1. Ag3Mn3VSe8 (R-3m): HSE calculated band-gap energy 0.00 eV
2. V4Ru8Ga3Si (Pmmm), -3% uniaxial strain along [010]: r²SCAN cell volume per atom 13.1 Å³ per atom
3. Cd2SeTe (R3m): DFT-LDA cell volume per atom 29.6 Å³ per atom
4. MgSn3O4 (P4mm), at 0.5 GPa: rev-vdW-DF2 electron effective mass 0.46 mₑ
5. MgCd4S4Se (Imm2): PET-MAD-S 1.6 (machine-learned potential) cell volume per atom 25.4 Å³ per atom
6. Zr2FeZn3 (P6_3/mmc): DFT-LDA DOS within ~0.4 eV of E_F 0.964 states/eV per atom, spin polarization ratio near the Fermi energy -15.75 %
7. Kr (Im-3m): HSEsol (remark: doubtful) directionally averaged hole effective mass (harmonic mean) 2.972 mₑ
8. Si3H12AlN (R3m): r2SCAN+rVV10 calculated E_g^dir 4.763 eV